Computed values

HISS run on N dangling bond (backed by three Ga) with O in place of the N near the interface of Al2SiO5 on GaN(0001), 1.2 Å inside GaN from interface 2, Al₂SiO₅/GaN on the (0001̄) N face (remark: one site in one model; not checked against measurements) finished: passivation reaction energy (negative if exothermic) exchanging atoms with O2 molecules and N2 molecules (Fermi level at mid-gap of GaN) = -4.26 eV
HISS run on an N dangling bond (backed by two Si) with O in place of the N near the interface of Si4O5N2 on Si(001), 4.5 Å into the amorphous Si4O5N2 from interface 2 (remark: one site in one model; not checked against measurements) finished: passivation reaction energy (negative if exothermic) exchanging atoms with O2 molecules and N2 molecules (Fermi level at mid-gap of Si) = -4.50 eV